Computed values

Calculations on the TiP (11-20) surface (space group P63/mmc) (5.2 Å film) with LDA (remark: doubtful: it includes the strain energy of another functional's geometry) yield an E_surf of 2.12 J m⁻².

With PET-OMAD-S (machine-learned potential), we obtain for the (100) surface of matlockite-type BaFCl (space group P4/nmm) (6.6 Å film) an E_surf of 0.47 J m⁻².

Calculations on the Pb2SSe (1 1 0) surface (space group P4/mmm) (12.0 Å film) with PBEsol yield an E_surf of 0.23 J m⁻².

Calculations on the (010) surface of alpha-SnS (space group Pnma) (8.0 Å film) with PBE yield an E_surf of 0.33 J m⁻².

With PBEsol, we obtain for the Si2CGe (0 1 0) surface (space group Cm) (8.6 Å film) an E_surf of 0.77 J m⁻².

Calculations on the KHg2 (1 1 0) surface (space group Imma) (10.8 Å film) with r2SCAN+D3(BJ) (remark: doubtful: it includes the strain energy of another functional's geometry) yield an E_surf of 0.42 J m⁻².

With rev-vdW-DF2, we obtain for the (001) surface of TaNb2CN2 (space group Immm) (4.7 Å film) (remark: doubtful: it includes the strain energy of another functional's geometry) an E_surf of 2.17 J m⁻².

Calculations on the (010) surface of In2GaAlP4 (space group Cm) (8.0 Å film) with PBEsol yield an E_surf of 0.66 J m⁻².

Calculations on the Ga5PAs2Sb2 (1 0 0) surface (space group Imm2) (4.2 Å film) with r²SCAN (remark: doubtful: it includes the strain energy of another functional's geometry) yield an E_surf of 0.51 J m⁻².

With PET-OMAD-S+D3(BJ) (machine-learned potential), we obtain for the NaBiO2 (0 0 1) surface (space group C2/c) (4.8 Å film) an E_surf of 0.62 J m⁻².

With PBEsol, we obtain for the (10-11) surface of TiO (space group P-62m) (4.7 Å film) an E_surf of 1.74 J m⁻².

Calculations on the orthorhombic Ni3Sn2 (0 0 1) surface (16.4 Å film) with PET-OMat-S (machine-learned potential) yield an E_surf of 1.18 J m⁻².